* reaction H2* + O* → OH* + H* on Si-terminated Mo3Si(110) precovered with 14.8 Si per nm², 1.35 nm² cell: RPBE//rev-vdW-DF2 (remark: not checked against measurements; the surface itself rearranges; the layer has a lower arrangement that the search missed) energy change of the surface reaction, each species adsorbed on its own 0.24 eV
* the reaction SiH3Cl* → SiH2Cl* + H* on Si-terminated tetragonal WSi2(112) precovered with 4.8 CH3 per nm², 1.24 nm² cell: RPBE//rev-vdW-DF2 (remark: not checked against measurements; the surface itself rearranges; the layer rearranges into a higher form than its reference, and a lower one may exist) energy change of the surface reaction, each species adsorbed on its own 0.64 eV
* H-covered Ge(001)-2×1, reaction H* + H* → H2(g) (recombinative desorption) at facing atoms of two dimer rows (Ge-H and Sn-H), 2.56 nm² cell: rev-vdW-DF2//r²SCAN+rVV10 (remark: not checked against measurements) reaction energy including product desorption 1.13 eV, energy change of reaction up to the adsorbed products 1.06 eV, desorption energy of the volatile product 0.07 eV
* the reaction SiH3CH3* → CH3* + SiH3* on Ni-terminated δ-Ni2Si(100) (axes b < a < c) precovered with 2.9 CH2CHCH2 per nm², 1.05 nm² cell: RPBE//rev-vdW-DF2 (remark: not checked against measurements; the layer rearranges into a higher form than its reference, and a lower one may exist) energy change of the surface reaction, each species adsorbed on its own 0.63 eV
* the reaction CH3CH2CH2* → CH3CHCH2* + H* on Pt(111): rev-vdW-DF2 (remark: not checked against measurements) energy change of the surface reaction, each species adsorbed on its own -0.37 eV
* CH2CCHCCH2* → CH2CCHCCH* + H* on Al/Cu-terminated η2-CuAl(001) (axes b < c < a): r²SCAN+rVV10//rev-vdW-DF2 (remark: not checked against measurements) energy change of the surface reaction, each species adsorbed on its own 0.65 eV
* reaction NiCl2* + Al* → AlCl* + NiCl* on Al-terminated NiAl(100): RPBE//rev-vdW-DF2 (remark: this method puts whole depositions too far uphill) energy change of the surface reaction, each species adsorbed on its own -0.17 eV
* the reaction Ir(CH2CHCH2)2* + O* → Ir(CH2CHCH2)* + CH2CH(CH2)O* on Ir(100): r²SCAN+rVV10//rev-vdW-DF2 (remark: this method puts whole depositions too far uphill) energy change of the surface reaction, each species adsorbed on its own -0.05 eV
* H/Si0.5Ge0.5(100)-(2×1) at a coverage of one H on each dimer atom, etch step (*Si)GeH3 + *Ge-H → *Si + *Ge + GeH4(g) (GeH4 leaving, with a neighbour's H; once the site has reacted with 2 H2), at the Ge that starts bonded to H at 1.53, H at 1.53, H at 1.54 and Si at 2.40 Å, whose 2.40 Å bond breaks, 1.22 nm² cell: HSE06-D3(BJ)//r²SCAN+rVV10 (remark: not checked against measurements; may include the relief of strain in an etched pit; one random arrangement of the alloy) reaction energy, products adsorbed (before desorption) 1.26 eV
* the reaction HCOOH* → CHOH* + O* on Ru(10-15) precovered with 1.8 PhEt per nm², 1.69 nm² cell, PhEt: ethylbenzene: rev-vdW-DF2 (remark: not checked against measurements; an adsorbed state may be short-lived) energy change of the surface reaction, each species adsorbed on its own -0.72 eV
* CHCC* → CCC* + H* on Co/Si-terminated CoSi2(110): r²SCAN+rVV10//rev-vdW-DF2 (remark: not checked against measurements) energy change of the surface reaction, each species adsorbed on its own 0.82 eV
* In2O3 (amorphous), reaction In-O + H2 → In-H + H-O of one molecule with one In-O bond, at one 2.23 Å bond picked as typical, with the attacked In bonded to 6 O, and the leaving O to 4 In at angles of 101°, 103° and 114° to the bond: rev-vdW-DF2 on r²SCAN+rVV10 geometries (remark: the same calculation in r2SCAN+rVV10 missed its lab check on reaction energies; a learned potential made the glass; other bonds change too; the search is unsure in glasses with a metal; reducing the cations instead may be far more favourable) ΔE_rxn (vs. free molecule + empty glass, negative = favourable) 1.13 eV